DFT results

| Formula | System | Theory | Remark | Result |
|---|---|---|---|---|
| CH3CH2I* dissociating to C2H5* + I* on Ru(0001) at 1.9 chd/nm² | 1.59 nm² cell, chd: 1,3-cyclohexadiene | RPBE//rev-vdW-DF2 | any barrier to entering the layer is left out; further bonds break past the saddle | ETS − E(gas-phase reactant) 0.17 eV |
| decomposition of SiHCl3* to SiCl3* + H* over Ni/Si-terminated NiSi(111) in the presence of coadsorbed CH2CHCH2 (1.7 nm⁻²) | 1.16 nm² surface supercell | optB88-vdW//rev-vdW-DF2 | the same calculation in rev-vdW-DF2 missed its lab check on clean surfaces' barriers; any barrier to entering the layer is left out | ETS − E(gas-phase reactant) -0.32 eV |
| reaction Ir(MeCp)(chd)* → Ir(chd)* + (MeCp)* on Ir(211) precovered with 7.7 NH per nm² | 1.82 nm² cell, chd: 1,3-cyclohexadiene | optB88-vdW//rev-vdW-DF2 | the same calculation in rev-vdW-DF2 missed its lab check on clean surfaces' barriers; the barrier may be far too high, as the path may not begin at the reactant's lowest pose | ETS − E(gas-phase reactant) -1.03 eV |
| the reaction MoCp2Cl2* → Mo(cyclo[CCHCHCHCH])CpCl2* + H* on Mo(110) precovered with 1.7 (Cp) per nm² | 1.75 nm² cell | RPBE//rev-vdW-DF2 | the barrier may be too low, as DFT didn't follow the whole path; any barrier to entering the layer is left out | ETS − E(gas-phase reactant) 0.44 eV |
| the reaction Si3H8* → SiH3SiH2SiH2* + H* on Ru/Si-terminated CsCl-type RuSi(110) precovered with 12.3 F per nm² | 0.97 nm² cell | rev-vdW-DF2 | this method missed its lab check on clean surfaces' barriers; the layer has a lower arrangement that the search missed; the surface itself rearranges; counts from the reactant's rearranged layer; may include a further rebuilding of the surface | ETS − E(gas-phase reactant) -0.91 eV |
| reaction Si2Cl6* → 2 SiCl3* on Si-terminated IrSi(011) (axes b < a < c) precovered with 19.1 Ir per nm² | 1.57 nm² surface supercell | optB88-vdW//rev-vdW-DF2 | the same calculation in rev-vdW-DF2 missed its lab check on clean surfaces' barriers; DFT didn't follow the whole path; the saddle is mainly another motion than the bond's breaking | ETS − E(gas-phase reactant) -0.28 eV |
| reaction TiCl4* → TiCl3* + Cl* on Al-terminated γ-TiAl(110) precovered with 3.7 CH3CH(CH2)CH3 per nm² | 1.37 nm² surface supercell | r2SCAN+rVV10//rev-vdW-DF2 | the same calculation in rev-vdW-DF2 missed its lab check on clean surfaces' barriers; the barrier may be too high, as the path starts above the reactants' lowest state; the surface itself rearranges; the layer rearranges into a higher form than its reference, and a lower one may exist; may include a further rebuilding of the surface; any barrier to entering the layer is left out; the slab's lower magnetic state isn't used | ETS − E(gas-phase reactant) -0.34 eV |
| splitting of surface-bound SiF2I2 into surface-bound SiFI2 and one fluorine adatom on the silicon/titanium-terminated (131) face of C54 TiSi2 (a-axis shortest, c-axis longest) | - | optB88-vdW//rev-vdW-DF2 | the same calculation in rev-vdW-DF2 missed its lab check; it probably has a faster way to split; only an estimate, as no saddle converged; a reactant or product has no intact minimum | ETS − E(gas-phase reactant) -1.40 eV |
| Cl loss from Ta(CH3)3Cl2* to give Ta(CH3)3Cl* and Cl* on the Al-terminated (110) facet of Al3Ta already carrying 17.9 Ta adatoms per nm² | 1.4 nm² surface supercell | rev-vdW-DF2 | this method missed its lab check on clean surfaces' barriers | ETS − E(gas-phase reactant) -5.29 eV |
| reaction Rh(EtCp)(cod)* → Rh(cod)* + (EtCp)* on Rh(211) precovered with 11.2 H per nm² | 1.78 nm² cell, cod: 1,5-cyclooctadiene | rev-vdW-DF2 | this method missed its lab check on clean surfaces' barriers | ETS − E(gas-phase reactant) -2.09 eV |
| Si2H6* → SiH3SiH2* + H* over Si-terminated tetragonal WSi2(112) in the presence of 4.8 CH3 per nm² | 1.24 nm² surface supercell | RPBE//rev-vdW-DF2 | - | ETS − E(gas-phase reactant) 1.59 eV; ΔETS relative to the clean surface (gas-phase reference for both) 0.99 eV |
| Co(CO)4* → Co(CO)3* + CO* step on a mixed Co/Si-terminated CoSi(100) slab carrying 3.4 co-adsorbed CO per nm² beforehand | 1.17 nm² surface supercell | RPBE//rev-vdW-DF2 | only an estimate, as no saddle converged; the top lies below the separated reactants or products | ETS − E(gas-phase reactant) -0.95 eV |